First-principles data

H₂PO₄⁻-induced splitting of the Si–N bond of the water-solvated silicon nitride cluster Si(NH₂)₃-N(SiH₃)₂, 3 additional explicit water molecules, 1 M etchant, associative mechanism | B3LYP-D4/C-PCM (remark: this method missed its lab check; probably overstates the barrier, as another protonated group would leave first; ωB97M-V's Si-N barriers are far below those from measured etch rates) | Gibbs energy rise at 25 °C (between the two points that set ωB97M-V's barrier) 59.2 kJ/mol
H₃PO₄-promoted aqueous hydrolysis of the Si-Si bond of Si(OH)₃-SiH₃ (Si cluster model), 3 additional explicit water molecules, 1 M etchant, associative mechanism | B3LYP-D4/C-PCM (remark: this method missed its lab check) | Gibbs energy rise at 25 °C (between the two points that set ωB97M-V's barrier) 108.6 kJ/mol
aqueous GeCl₃-OGeH₃ + HF + H₃O⁺ reaction (Ge–O cleavage, GeO₂ cluster model), 1 M pre-complexed etchant, +3 explicit H2O, associative route | B3LYP-D4/C-PCM (remark: this method missed its lab check) | Gibbs energy rise at 25 °C (between the two points that set ωB97M-V's barrier) 49.3 kJ/mol
NH₃-mediated Ga–As bond hydrolysis in Ga(OH)₂(H₂O)–AsH₂ (GaAs cluster model) in water, 3 extra explicit H2O, [etchant] = 1 M, hydrolysis pathway | B3LYP-D4/C-PCM (remark: this method missed its lab check; the metal has fewer neighbors than in many solids, so may react far more easily than its film; the metal may hold too few waters; ωB97M-V's barriers on metals are below measured ones) | Gibbs energy rise at 25 °C (between the two points that set ωB97M-V's barrier) 79.7 kJ/mol
the aqueous cleavage of the Si-O bond of SiF3-OSiH3 (a cluster model of SiO2) by H2F3⁻, 3 further explicit waters, etchant at 1 mol/L, associative path | B3LYP-D4/C-PCM (remark: this method missed its lab check) | Gibbs energy rise at 25 °C (between the two points that set ωB97M-V's barrier) 26.8 kJ/mol
aqueous Si-Ge scission with HF as the etching species (SiF₃-GeH₃ cluster for SiGe), 3 additional explicit water molecules, 1 M etchant, associative mechanism | B3LYP-D4/C-PCM (remark: this method missed its lab check; a lower path may exist; ωB97M-V's barriers for Ge and SiGe are far above those from measured etch rates) | Gibbs energy rise at 25 °C (between the two points that set ωB97M-V's barrier) 113.6 kJ/mol
Si–H bond oxidation in SiH₃-H by aqueous peracetic acid (PAA), oxidation in a single elementary step, 1 molar etchant, 3 more waters included explicitly | B3LYP-D4/C-PCM (remark: this method missed its lab check) | Gibbs energy rise at 25 °C (between the two points that set ωB97M-V's barrier) 128.2 kJ/mol
Cl⁻-induced Al–O bond scission in the Al₂O₃ model cluster Al(OH)₂(H₂O)-OAl(OH)₂(H₂O) in water, 3 additional explicit water molecules, 1 M etchant, pathway in which the metal first binds the incoming group | B3LYP-D4/C-PCM (remark: this method missed its lab check; the metal has fewer neighbors than in many solids, so may react far more easily than its film; the metal may hold too few waters; ωB97M-V's barriers on metals are below measured ones; forms with a further bridge, which can be much lower, were left out) | Gibbs energy rise at 25 °C (between the two points that set ωB97M-V's barrier) 54.9 kJ/mol
hydrolysis of the Si–O bond in the SiO₂ cluster model Si(OH)₃-OSiH₃ by H2O in aqueous solution, +4 explicit H2O, pure H2O, associative | B3LYP-D4/C-PCM (remark: this method missed its lab check) | Gibbs energy rise at 25 °C (between the two points that set ωB97M-V's barrier) 92.4 kJ/mol
the aqueous cleavage of the Zr-O bond of Zr(OH)3-OZr(OH)3 (a cluster model of ZrO2) by HF2⁻, 3 further explicit waters, etchant at 1 mol/L, a path on which the metal first binds the new group | B3LYP-D4/C-PCM (remark: this method missed its lab check; the metal has fewer neighbors than in many solids, so may react far more easily than its film; the metal may hold too few waters; ωB97M-V's barriers on metals are below measured ones; forms with a further bridge, which can be much lower, were left out) | Gibbs energy rise at 25 °C (between the two points that set ωB97M-V's barrier) 44.0 kJ/mol
the aqueous cleavage of the Si-Si bond of Si(SiH3)(NH2)(OH)-SiH3 (a cluster model of silicon with nitrogen) by OH⁻, 3 further explicit waters, etchant at 1 mol/L, associative path | B3LYP-D4/C-PCM (remark: this method missed its lab check) | Gibbs energy rise at 25 °C (between the two points that set ωB97M-V's barrier) 60.9 kJ/mol
aqueous silicon nitride etch step in which water breaks the Si-N bond of the model cluster Si(NH₂)₂(OH)-NHSiH₃ with the help of ethylene diamine, 3 additional explicit water molecules, 1 M etchant, associative mechanism | B3LYP-D4/C-PCM (remark: this method missed its lab check; ωB97M-V's Si-N barriers are far below those from measured etch rates) | Gibbs energy rise at 25 °C (between the two points that set ωB97M-V's barrier) 64.3 kJ/mol
the aqueous cleavage of the Si-Cl bond of Si(OSiH3)(OH)2-Cl (a cluster model of SiO2 with leftover Cl) by HF, 3 further explicit waters, etchant at 1 mol/L, associative path | B3LYP-D4/C-PCM (remark: this method missed its lab check) | Gibbs energy rise at 25 °C (between the two points that set ωB97M-V's barrier) 48.8 kJ/mol
aqueous-phase OH⁻ attack cleaving the Zr–N linkage of the ZrF₃-NHZr(OH)₃ cluster representing an oxidized zirconium nitride surface, 3 extra explicit H2O, [etchant] = 1 M, hydrolysis pathway | B3LYP-D4/C-PCM (remark: this method missed its lab check; the metal has fewer neighbors than in many solids, so may react far more easily than its film; the metal may hold too few waters; ωB97M-V's barriers on metals are below measured ones; forms with a further bridge, which can be much lower, were left out) | Gibbs energy rise at 25 °C (between the two points that set ωB97M-V's barrier) 37.9 kJ/mol
aqueous cleavage of the B-O bond of [B(OH)3-OSiH3]⁻ (a cluster model of borosilicate glass) by water (helped by H3PO4), dissociative reaction path, 1 M etchant, 3 added explicit waters | B3LYP-D4/C-PCM (remark: this method missed its lab check) | Gibbs energy rise at 25 °C (between the two points that set ωB97M-V's barrier) 44.3 kJ/mol
the aqueous cleavage of the Si-H bond of SiH2F-H by water, 3 further explicit waters, in pure water, associative path | B3LYP-D4/C-PCM (remark: this method missed its lab check) | Gibbs energy rise at 25 °C (between the two points that set ωB97M-V's barrier) 80.1 kJ/mol
nucleophilic cleavage of the Si–O bond of Si(OH)₃–OAl(OH)₂(H₂O), a molecular model of aluminum silicate, by the F⁻ ion in water, 3 additional explicit water molecules, 1 M etchant, associative mechanism | B3LYP-D4/C-PCM (remark: this method missed its lab check; the metal has fewer neighbors than in many solids, so may react far more easily than its film; the metal may hold too few waters; forms with a further bridge, which can be much lower, were left out) | Gibbs energy rise at 25 °C (between the two points that set ωB97M-V's barrier) 83.5 kJ/mol
F⁻-induced Ge–Si bond scission in the SiGe model cluster GeF₃-SiH₃ in water, 3 additional explicit water molecules, 1 M etchant, associative mechanism | B3LYP-D4/C-PCM (remark: this method missed its lab check; ωB97M-V's barriers for Ge and SiGe are far above those from measured etch rates) | Gibbs energy rise at 25 °C (between the two points that set ωB97M-V's barrier) 177.0 kJ/mol
aqueous YF₂(H₂O)-OY(OH)₂(H₂O) + HF + H₃O⁺ reaction (Y–O cleavage, Y₂O₃ cluster model), pathway with the new ligand coordinating to the metal first, 3 additional explicit waters, preformed etchant complex at 1 mol/L | B3LYP-D4/C-PCM (remark: this method missed its lab check; the metal has fewer neighbors than in many solids, so may react far more easily than its film; the metal may hold too few waters; ωB97M-V's barriers on metals are below measured ones; forms with a further bridge, which can be much lower, were left out) | Gibbs energy rise at 25 °C (between the two points that set ωB97M-V's barrier) 36.0 kJ/mol
Si–N scission of a water-solvated silicon nitride cluster (Si(NHSiH₃)(OH)₂-NHSiH₃) by HF in combination with the H₃O⁺ cation, 1 M pre-complexed etchant, +3 explicit H2O, associative route | B3LYP-D4/C-PCM (remark: this method missed its lab check; rough, as its top isn't a saddle; ωB97M-V's Si-N barriers are far below those from measured etch rates) | Gibbs energy rise at 25 °C (between the two points that set ωB97M-V's barrier) 23.7 kJ/mol
the aqueous cleavage of the Si-O bond of Si(OSiH3)3-OH (a cluster model of SiO2) by acetic acid, 3 further explicit waters, etchant at 1 mol/L, associative path | B3LYP-D4/C-PCM (remark: this method missed its lab check) | Gibbs energy rise at 25 °C (between the two points that set ωB97M-V's barrier) 66.3 kJ/mol
the aqueous oxidation of the Si-Si bond of SiH2(OH)-SiH2OH (a cluster model of silicon) by peracetic acid, 3 further explicit waters, etchant at 1 mol/L, multistep oxidation | B3LYP-D4/C-PCM (remark: this method missed its lab check) | Gibbs energy rise at 25 °C (between the two points that set ωB97M-V's barrier) 61.6 kJ/mol
the aqueous cleavage of the B-O bond of B(OH)2-OSi(OH)3 (a cluster model of borosilicate glass) by H2F3⁻, 3 further explicit waters, etchant at 1 mol/L, associative path | B3LYP-D4/C-PCM (remark: this method missed its lab check) | Gibbs energy rise at 25 °C (between the two points that set ωB97M-V's barrier) 29.8 kJ/mol
the aqueous cleavage of the B-O bond of [B(OH)3-OSiH3]⁻ (a cluster model of borosilicate glass) by HF with H3O⁺, 3 further explicit waters, etchant at 1 mol/L, its parts already together, dissociative path | B3LYP-D4/C-PCM (remark: this method missed its lab check) | Gibbs energy rise at 25 °C (between the two points that set ωB97M-V's barrier) 39.4 kJ/mol